1. Rb₂K₅O₂I₃ [I4/mmm, #139]: r²SCAN+rVV10 mean net atomic charge of Rb from Bader analysis 0.79 e, mean net atomic charge of K from Bader analysis 0.78 e, mean net atomic charge of O from Bader analysis -1.52 e, mean net atomic charge of I from Bader analysis -0.82 e
2. PbCd(CO₃)₂ [R3̄, #148]: HSE06 calculated band gap 4.93 eV
3. Mg2AgSn [P4/mmm]: r²SCAN 4d-projected local density of states at the Fermi level per eV per silver atom 0.028, 5s-projected local density of states at the Fermi level per eV per tin atom 0.089, 5p-projected local density of states at the Fermi level per eV per tin atom 0.45
4. Mg₆AgIn intermetallic [P6̄m2, #187]: r²SCAN formation enthalpy -0.10 eV atom⁻¹